| compound | symmetry | functional | volume per atom [A^3/atom] |
|---|---|---|---|
| Li2RaBi2 | P4/nmm | r2SCAN+rVV10 | 29.0 |
| LiPd2As | Fm-3m | r²SCAN | 14.1 |
| Cs3BaF5 | R3m | r²SCAN | 25.4 |
| NaOH·2H2O | Pmm2 | r2SCAN+rVV10 | 7.7 |